DFT results

* cubic BaSnO₃ in Pm-3m: r2SCAN, harmonic softest optical mode frequency at the Γ point (r2SCAN, negative for an unstable mode) 132 cm⁻¹, largest vibrational wavenumber at the Brillouin-zone centre (r2SCAN, LO shift omitted) 615 cm⁻¹, lowest r2SCAN phonon frequency at zone-boundary points q = G/2 (negative if imaginary) 77 cm⁻¹, r2SCAN most negative phonon frequency (0 if no imaginary modes) 0 cm⁻¹, phonon cutoff frequency from r2SCAN 754 cm⁻¹, centre of gravity of the r²SCAN vibrational density of states 291 cm⁻¹ [experiment: highest zone-centre phonon 723 cm⁻¹ (cubic perovskite, single crystal, LO3 mode, flux-grown, far-IR spectroscopy)]
* Cd₇Te₆S in R3m: r2SCAN, harmonic softest optical mode frequency at the Γ point (r2SCAN, negative for an unstable mode) 17 cm⁻¹, largest vibrational wavenumber at the Brillouin-zone centre (r2SCAN, LO shift omitted) 269 cm⁻¹, lowest r2SCAN phonon frequency at zone-boundary points q = G/2 (negative if imaginary) 9 cm⁻¹, r2SCAN most negative phonon frequency (0 if no imaginary modes) 0 cm⁻¹, phonon cutoff frequency from r2SCAN 276 cm⁻¹, centre of gravity of the r²SCAN vibrational density of states 107 cm⁻¹